cobalt platinum nickel silicide (CoPt4Ni3Si4) [Pm, No. 6] was studied in DFT-PBEsol, where its formation energy equals -0.64 eV/atom.

CrGaF6 [P3] was studied in MACE-MPA-0 (machine-learned potential), where its bulk modulus equals 37 GPa.

lead copper indium sulfide (PbCu3InS4) [Ama2, No. 40] was studied in PET-OMat-S (machine-learned potential), where its lowest optical phonon at the zone centre (negative if imaginary) equals -35.04 cm⁻¹.

Within hybrid DFT (HSE06), zirconium nickel silicide (ZrNiSi3) [Cmmm, No. 65] is found to have a bulk modulus of 162 GPa.